Q: What does DFT (r2SCAN) give for a dilute Mg solute on Ta's site in rock-salt TaC [Fm-3m] (remark: with a chemical potential of -1.38 eV for the replaced atom)?
A: The heat of solution from its element is -0.29 eV.

Task: estimate the r2SCAN with HSE06 band edges result for Li on Cd's site in MgCd7O8 [P3m1] (site 1b at 1/3 2/3 0.49, in the growth that favours it most).
Answer: formation energy with Fermi level at valence band top (charge +1) 1.49 eV, formation energy with Fermi level at valence band top (charge 0) 1.60 eV and formation energy with Fermi level at valence band top (charge -1) 2.04 eV